r2SCAN meta-GGA predicts that (111) cleavage with N occupying interstitial sites on the fracture plane in elemental rhodium (Rh) (Fm$\bar{3}$m) (N areal density 4.0 nm⁻², i.e. 1 per 4 in-plane primitive cells, uncharged cell, interlayer spacing 2.19 Å at the cut) has an unrelaxed separation energy at an opening displacement of 0.25 Å of 0.377 J m-2, an unrelaxed separation energy at an opening displacement of 0.45 Å of 0.929 J m-2, an unrelaxed separation energy at an opening displacement of 0.65 Å of 1.478 J m-2, an unrelaxed separation energy at an opening displacement of 0.9 Å of 2.046 J m-2, an unrelaxed separation energy at an opening displacement of 1.4 Å of 2.761 J m-2 and an unrelaxed separation energy at an opening displacement of 2.2 Å of 3.222 J m-2.

r2SCAN meta-GGA gives (110) cleavage with H occupying interstitial sites on the fracture plane in copper (Cu) (Fm$\bar{3}$m) (H areal density 2.77 nm⁻², i.e. 1 per 4 in-plane primitive cells, uncharged cell, interlayer spacing 1.26 Å at the cut) an unrelaxed separation energy at an opening displacement of 2.2 Å of 3.093 J m-2 and an ideal work of separation (rigid, fully separated) of 3.551 J m-2.

r2SCAN meta-GGA gives cleavage through a sheet of V on Al sites in the (111) plane of Al (Fm-3m) (3.63 V per nm² or 1 per 4 primitive cells of the plane, neutral cell, cut between atomic planes 2.30 Å apart) an unrelaxed separation energy at an opening displacement of 0.25 Å of 0.167 J m-2, an unrelaxed separation energy at an opening displacement of 0.45 Å of 0.446 J m-2, an unrelaxed separation energy at an opening displacement of 0.51 Å of 0.537 J m-2, an unrelaxed separation energy at an opening displacement of 0.65 Å of 0.748 J m-2, an unrelaxed separation energy at an opening displacement of 0.9 Å of 1.081 J m-2 and an unrelaxed separation energy at an opening displacement of 1.4 Å of 1.542 J m-2.

DFT (PBEsol) predicts that (0001) cleavage through a layer of substitutional P on Co sites in cobalt metal (Co) (P6$_{3}$/mmc) (P areal density 4.78 nm⁻², i.e. 1 per 4 in-plane primitive cells, uncharged cell, interlayer spacing 1.98 Å at the cut) has an unrelaxed separation energy at an opening displacement of 2.2 Å of 4.106 J m-2 and an ideal work of separation (rigid, fully separated) of 4.390 J m-2.

r2SCAN meta-GGA predicts that (111) cleavage through a layer of substitutional Al on Si sites in elemental silicon (Si) (Fd$\bar{3}$m) (Al areal density 1.95 nm⁻², i.e. 1 per 4 in-plane primitive cells, uncharged cell, interlayer spacing 2.36 Å at the cut) has an unrelaxed separation energy at an opening displacement of 0.25 Å of 0.236 J m-2, an unrelaxed separation energy at an opening displacement of 0.45 Å of 0.609 J m-2, an unrelaxed separation energy at an opening displacement of 0.6 Å of 0.921 J m-2, an unrelaxed separation energy at an opening displacement of 0.65 Å of 1.026 J m-2, an unrelaxed separation energy at an opening displacement of 0.9 Å of 1.535 J m-2 and an unrelaxed separation energy at an opening displacement of 1.4 Å of 2.374 J m-2.